DFT results

r2SCAN, averaged at 300 K gives Ta3Sn2InO10 in #123 an average hole effective mass of 0.60 m_e. r2SCAN, averaged at 300 K predicts that TiLiRbO3 in #63 has an average hole effective mass of 2.16 m_e. r2SCAN, averaged at 300 K predicts that PbCaBr4 in #18 has an average hole effective mass of 2.14 m_e. r2SCAN, averaged at 300 K gives TlHF2 in #140 an average hole effective mass of 1.14 m_e. a calculation of effective masses (r2SCAN on HSE06's structure, without spin-orbit coupling) predicts that pyrite-type CdO2 has an average hole effective mass of 1.24 m_e, an electron effective mass for density of states calculations of 8.71 m_e, a minimum directional electron effective mass of 2.83 m_e, an effective electron mass m_n* in the direction of largest mass of 2.83 m_e, an energy separation to the next conduction band at the CBM of 1.99 eV and a valence-band DOS effective mass of 2.60 m_e. r2SCAN+rVV10, averaged at 300 K predicts that In2BaBr4 in #59 has an average hole effective mass of 0.30 m_e. r2SCAN+rVV10, averaged at 300 K predicts that Sc2CI2 in #164 has an average hole effective mass of 0.50 m_e. r2SCAN, averaged at 300 K predicts that NiAs-type MnSe has an average hole effective mass of 0.39 m_e. r2SCAN, averaged at 300 K predicts that Rb2Zr2O5 in C2/m has an average hole effective mass of 3.60 m_e. r2SCAN+rVV10, averaged at 300 K predicts that chalcopyrite GaAgTe2 has an average hole effective mass of 0.39 m_e. a calculation of effective masses (r2SCAN on HSE06's structure, without spin-orbit coupling) predicts that Ga3TlO6 in #8 has an average hole effective mass of 3.90 m_e, an electron effective mass for density of states calculations of 0.22 m_e, a minimum directional electron effective mass of 0.21 m_e, an effective electron mass m_n* in the direction of largest mass of 0.24 m_e, an energy separation to the next conduction band at the CBM of 3.74 eV and a valence-band DOS effective mass of 10.05 m_e. r2SCAN, averaged at 300 K predicts that MnKSb in #129 has an average hole effective mass of 0.83 m_e. r2SCAN, averaged at 300 K gives BaS in #194 an average hole effective mass of 0.61 m_e. r2SCAN+rVV10, averaged at 300 K predicts that K2CN2 in #12 has an average hole effective mass of 3.83 m_e. r2SCAN, averaged at 300 K gives CrLiS2 in #164 an average hole effective mass of 1.53 m_e. r2SCAN+rVV10, averaged at 300 K gives HgBiI5 in #85 an average hole effective mass of 1.49 m_e. r2SCAN+rVV10, averaged at 300 K predicts that CuK4Cl3 in #221 has an average hole effective mass of 3.06 m_e. r2SCAN, averaged at 300 K gives InLiO2 in #141 an average hole effective mass of 1.32 m_e. r2SCAN, averaged at 300 K gives MoPbO4 in #141 an average hole effective mass of 0.66 m_e. a calculation of effective masses (r2SCAN on HSE06's structure, without spin-orbit coupling) predicts that ZrLi2TeO6 in #146 has an average hole effective mass of 3.59 m_e, an electron effective mass for density of states calculations of 1.66 m_e, a minimum directional electron effective mass of 0.69 m_e, an effective electron mass m_n* in the direction of largest mass of 0.83 m_e, an energy separation to the next conduction band at the CBM of 2.20 eV and a valence-band DOS effective mass of 12.32 m_e. r2SCAN+rVV10, averaged at 300 K predicts that Zn7O6Cl2 in #115 has an average hole effective mass of 1.64 m_e. r2SCAN+U, averaged at 300 K predicts that MnNiTl2O6 in #11 has an average hole effective mass of 2.46 m_e. r2SCAN, averaged at 300 K predicts that BiCl3 in P63/m has an average hole effective mass of 1.84 m_e. a calculation of effective masses (r2SCAN on HSE06's structure, without spin-orbit coupling) predicts that Sr4As2O in #139 has an average hole effective mass of 0.97 m_e, an electron effective mass for density of states calculations of 0.35 m_e, a minimum directional electron effective mass of 0.24 m_e, an effective electron mass m_n* in the direction of largest mass of 0.89 m_e, an energy separation to the next conduction band at the CBM of 0.63 eV and a valence-band DOS effective mass of 2.76 m_e.